[PBEsol ΔSCF on r²SCAN+rVV10 geometries] clean Ru(0001) surface, Ru atom (in C14H17Ru; bonded to 10 C) of the adsorbed product of the step Ru(EtCp)2 → C14H17Ru* + H* (Ru(EtCp)2 dissociates at a C-H bond of an ethyl's CH3), areal coverage of 0.99 per square nanometer (remark: its lab check passed, but had no case like this; the product may have lower forms; a charge-transfer final state, so the main line may lie higher; less sure for a transition metal in a compound): Ru 3d5/2 binding energy (referenced to the Fermi level, calibrated to one measured line) = 280.25 eV, ΔBE(Ru 3d5/2) vs. the substrate peak = 0.26 eV